1. aqueous conversion of [Hg(NO3)(OH)(H2O)2] (distorted seesaw, singlet, ligand bound by 1 O) to [Hg(NO3)(OH)(H2O)] (T-shaped, singlet, ligand bound by 1 O), balanced by liquid water; ligand, in any protonation state: nitrate: r2SCAN-D4/SMD//B3LYP-D4 with no outer waters (remark: not checked against measurements) standard Gibbs energy change at 25 °C -4.0 kJ/mol
2. TiO2(101) (anatase, clean surface), surface Ti atom (bonded to 5 O, and to O of the adsorbate; 0.7 Å below the adsorbate-free surface's top heavy atom) beside intact adsorbed EtCOOH, coverage 0.86 × 10¹⁴ cm⁻²: HSE06 ΔSCF on r2SCAN+rVV10 geometries (remark: less sure for a transition metal in a compound) core-level Ti 2p3/2 binding-energy shift (relative to the substrate's own line) 0.13 eV
3. Co_6 cluster on low-cristobalite SiO2(101) with 4.9 single silanol groups per square nanometre, lowest-energy structure found, unreacted with the surface: rev-vdW-DF2 (remark: the same calculation in r2SCAN+rVV10 missed its lab check; may include a change of the surface itself; a much lower form may have been missed; rests on an intact structure that is metastable against reacting with the surface; a cluster changed between flat and heaped in this method; the flat form may be barely stable, or a saddle; the flat form isn't level) binding energy per atom against isolated adatoms (positive if bound) 2.35 eV, energy to detach one atom as an isolated adatom 3.88 eV, energy per atom relative to the bulk metal 2.17 eV, binding energy per atom against free atoms (positive if bound) 3.00 eV, energy to split into adsorbed clusters of 4 and 2 atoms 4.01 eV, energy to split into adsorbed clusters of 3 and 3 atoms 4.59 eV
4. HfZrO4 (Pc, monoclinic), Pt at the Hf position (PtHf), polar orthorhombic phase, Hf and Zr in alternate (001) planes, charge -1, spin 1/2, about C1 symmetry, nucleus: O with 1 Hf at 2.03 Å and 2 Zr at 2.03 to 2.13 Å, 2.81 Å from the atom with the most spin: HSE06 net p spin on the atom (in its PAW sphere) 0.012 electrons
5. amorphous Ga-Zn oxide (Ga:Zn = 1:5), H atom (neighbours Zn at 1.69 Å (which has 3 O), Zn at 2.02 Å (4 O); nearest O at 2.61 and 2.69 Å) at interstitial H (charge -1; as H on metal; nearest metals Zn at 1.7 Å, Zn at 2.0 Å, Zn at 2.4 Å, Zn at 2.5 Å and Zn at 2.9 Å): HSE06 on r2SCAN geometries (remark: such values missed their lab check, which had only other elements; a learned potential made the glass; usually not the lowest form at this charge) quadrupole coupling C_Q of ²H 0.041 MHz, field-gradient asymmetry η 0.11
6. NbC (Fm-3m), O trapped at a vacancy of C: r2SCAN (remark: not checked against measurements) log10 of the vacancies per host atom needed to trap half of the O (100 °C) -60.4, log10 of the vacancies per host atom needed to trap half of the O (400 °C) -33.0, log10 of the vacancies per host atom needed to trap half of the O (800 °C) -20.2
7. bond scission in Co(CH2CHCH2)(CO)3* giving Co(CO)3* and CH2CHCH2* on the Si-terminated (111) facet of CoSi2 bearing 16.1 Si adatoms per nm², 1.49 nm² surface supercell: harmonic transition-state theory on r2SCAN+rVV10//rev-vdW-DF2 (remark: the same calculation in rev-vdW-DF2 missed its lab check on clean surfaces' barriers; may be too fast, as any rise to the separated fragments isn't counted) log10 of the forward rate constant in s⁻¹ (200 °C) -0.6, log10 of the forward rate constant in s⁻¹ (300 °C) 1.9, log10 of the forward rate constant in s⁻¹ (400 °C) 3.6, log10 of the reaction probability per collision from the gas (300 °C) -6.1
8. amorphous Al2O3 surface with F at an areal density of 7.2 atoms/nm², O atom (bonded to C, and to Al of the surface) of intact adsorbed CO2, coverage 0.90 × 10¹⁴ cm⁻²: HSE06 ΔSCF on r2SCAN+rVV10 geometries (remark: its lab check passed, but had no case like this; one small patch, and a learned potential made the glass; the surface is metastable, as it has a lower form) core-level O 1s binding energy (from the vacuum level of the adsorbate-free surface, calibrated to one measured line) 542.51 eV, core-level O 1s binding-energy shift (relative to the substrate's own line) 4.79 eV
9. gas-phase silylation Rh(hfac)(CO)2 + SiHCl3 → Rh(SiCl3)(CO)2 + Hhfac, Hhfac: hexafluoroacetylacetone (enol), hfac: hexafluoroacetylacetonate: ωB97X-D3(BJ) transition-state entropy at 298 K and 1 bar (relative to the separated reactants, singlet path, step 2 of 2) -162.6 J/(mol K), zero-point contribution to the transition-state enthalpy (relative to the separated reactants, singlet path, step 2 of 2) -5.6 kJ/mol
10. rutile GeO2, Pd at the Ge position (PdGe), net magnetization 0 μB (q = 0), 1 μB (q = -1): DD-r2SCAN mass-weighted displacement ΔQ between the charge states (0/-1) 1.23 amu^½ Å, largest displacement of an atom between the charge states (0/-1) 0.13 Å
11. amorphous oxide of Ga and Zn in the atomic ratio 5:1, H atom (of a hydroxyl; nearest O at 0.981 and 1.65 Å; its O has Ga at 1.85 Å (which has 4 O), Zn at 2.13 Å (5 O)) at interstitial H (charge -1; as a hydroxyl; nearest metals Ga at 2.3 Å, Ga at 2.5 Å, Ga at 2.6 Å, Zn at 2.7 Å and Ga at 2.9 Å): r2SCAN (remark: such values missed their lab check, which had only other elements; a learned potential made the glass; metals trap two of the electrons) quadrupole coupling C_Q of ²H 0.237 MHz, field-gradient asymmetry η 0.09
12. beta-Si3N4, Hf-Hf pair (HfSi–HfSi), charge 0, atom: N with 1 Si at 1.67 Å and 2 Hf at 1.98 Å, 2.0 Å from the defect: r2SCAN ΔSCF (remark: such values missed their lab check) core-level N 1s binding-energy shift (relative to the same site in the perfect crystal) -1.24 eV, core-level N 1s binding-energy shift (relative to the mean over N's sites in the perfect crystal) -1.14 eV, initial-state part of the N 1s shift (relative to the same site in the perfect crystal) -0.78 eV, final-state (screening) part of the N 1s shift (relative to the same site in the perfect crystal) -0.46 eV